Calculated properties

We ran r2SCAN meta-GGA on cubic Tl3Nd in #221 and found that its Fermi-level density of states is 0.47 per eV per atom.